First-principles data

- trigonal Al2N4NbW (#156): GGA-PBEsol computed E_gap 0.00 eV
- ordered AlTe0.25Se0.5S0.25, 2D sheet, uniaxially strained in-plane by +4%, normal to a shortest lattice vector: r²SCAN computed E_gap 1.85 eV